Computed values

Formula; Space group; experiment; Method; Remark; Result
CsTmZnTe3; Cmcm; -; r2SCAN+rVV10; 4f levels left out; "computed least direct gap slope with log volume 0.94 eV; hydrostatic bulk modulus 22.4 GPa"
HoMoO4Cl; C2/m; -; r2SCAN meta-GGA; 4f levels left out; "computed least direct gap slope with log volume -0.91 eV; hydrostatic bulk modulus 81.5 GPa"
Cu3TeS3Cl; R3m; -; r2SCAN meta-GGA; -; "computed least direct gap slope with log volume 1.54 eV; hydrostatic bulk modulus 60.3 GPa"
RbTbZnTe3; Cmcm; -; r2SCAN+rVV10; 4f levels left out; "computed least direct gap slope with log volume 0.96 eV; hydrostatic bulk modulus 21.8 GPa"
CuFeTeO6; P4_2nm; -; r2SCAN+U; -; "computed least direct gap slope with log volume -5.20 eV; log moment slope with log volume 0.10; hydrostatic bulk modulus 194 GPa"
ZnBeSe2; P-4m2; -; r2SCAN meta-GGA; -; "computed least direct gap slope with log volume -5.08 eV; hydrostatic bulk modulus 72.0 GPa"
CoGaWO6; P4_2nm; -; r2SCAN+U; -; "computed least direct gap slope with log volume -3.09 eV; hydrostatic bulk modulus 240 GPa"
TlAgV2O6; C2/c; -; r2SCAN meta-GGA; -; "computed least direct gap slope with log volume 2.42 eV; hydrostatic bulk modulus 43.2 GPa"
V3O7; Pmmn; -; r2SCAN+U+rVV10; -; "computed least direct gap slope with log volume 0.78 eV; log moment slope with log volume 0.07; hydrostatic bulk modulus 49.1 GPa"
ordered W0.25Mo0.75Te1.5Se0.5; P-6m2; -; r2SCAN+rVV10; -; "computed least direct gap slope with log volume -0.88 eV; hydrostatic bulk modulus 35.0 GPa"
Ni(NO3)2; Pa-3; -; r2SCAN+U; -; "computed least direct gap slope with log volume 1.10 eV; log moment slope with log volume -0.04; hydrostatic bulk modulus 55.0 GPa"
ordered MoTe0.5Se1.5; P3m1; -; r2SCAN+rVV10; -; "computed least direct gap slope with log volume -1.38 eV; hydrostatic bulk modulus 37.9 GPa"
MgMnF5; P-1; -; r2SCAN+U; -; "computed least direct gap slope with log volume 0.43 eV; log moment slope with log volume 0.07; hydrostatic bulk modulus 58.4 GPa"
La3Al2RhO9; P-3m1; -; r2SCAN meta-GGA; -; "computed least direct gap slope with log volume -4.32 eV; hydrostatic bulk modulus 210 GPa"
BeCdSn2P4; I-4; -; r2SCAN meta-GGA; -; "computed least direct gap slope with log volume -2.97 eV; hydrostatic bulk modulus 71.7 GPa"
Y(SO4)(OH); P2_1/c; -; r2SCAN meta-GGA; -; "computed least direct gap slope with log volume -3.56 eV; hydrostatic bulk modulus 67.6 GPa"
V4MoSe10; R3m; -; r2SCAN+rVV10; -; "computed least direct gap slope with log volume -1.79 eV; log moment slope with log volume 0.45; hydrostatic bulk modulus 34.0 GPa"
GeAs2Se4; R-3m; -; r2SCAN+rVV10; -; "computed least direct gap slope with log volume 5.31 eV; hydrostatic bulk modulus 38.2 GPa"
beta-MnO2; -; bulk modulus = 260 GPa (pyrolusite, isothermal); r2SCAN+U; -; "computed least direct gap slope with log volume -4.32 eV; log moment slope with log volume 0.50; hydrostatic bulk modulus 249 GPa"
GeSb; C2/m; -; r2SCAN+rVV10; -; "computed least direct gap slope with log volume 2.00 eV; hydrostatic bulk modulus 23.1 GPa"
La2O2Se; P6_3/mmc; -; r2SCAN meta-GGA; -; "computed least direct gap slope with log volume -2.32 eV; hydrostatic bulk modulus 97.7 GPa"
Ga4GeSb2Te; I-42m; -; r2SCAN+rVV10; -; "computed least direct gap slope with log volume -5.94 eV; hydrostatic bulk modulus 55.5 GPa"
BaAl2Ge2O8 feldspar; -; -; r2SCAN meta-GGA; -; "computed least direct gap slope with log volume -3.72 eV; hydrostatic bulk modulus 78.7 GPa"
SnB2S4; Cccm; -; r2SCAN meta-GGA; -; "computed least direct gap slope with log volume -0.03 eV; hydrostatic bulk modulus 49.5 GPa"